{"formula": "Pd7BiTe2", "sg": "I4/mmm, tetragonal", "xc": "DFT-r2SCAN", "formation energy per atom [eV per atom]": -0.25}
{"formula": "RbAgF3", "sg": "I4/mcm, tetragonal", "xc": "DFT-r2SCAN", "rubidium 4p occupation number per atom": 6.0, "occupied Rb 4p band centre relative to E_F [eV]": -9.39, "silver 4d occupation number per atom": 9.4, "occupied Ag 4d band centre relative to E_F [eV]": -2.94, "fluorine 2p occupation number per atom": 5.7, "occupied F 2p band centre relative to E_F [eV]": -3.83}
{"formula": "Rb2NpF8", "sg": "I4/mmm, tetragonal", "xc": "r²SCAN+U", "magnetization [T]": 0.048}
{"formula": "ZrFe2Si2", "sg": "I4/mmm, tetragonal", "xc": "DFT-r2SCAN", "largest sphere-integrated spin magnetic moment [μB]": 2.56}